DFT results

According to HSE06, CsAs4O6Cl [P6/mmm] has a calculated band gap of 4.76 eV.

At the HSE06 level, lead bromochloride [P4/nmm] shows a calculated band gap of 3.69 eV.